DFT results

Formula	Method	Remark	log10(kd/s⁻¹) for desorption at 200 °C	log10(kd/s⁻¹) for desorption at 300 °C	log10(kd/s⁻¹) for desorption at 400 °C
CH3Cl adsorbed on Rh(100)	detailed balance with unit sticking on rev-vdW-DF2	this method missed its lab check on binding energies	8.7	9.7	10.4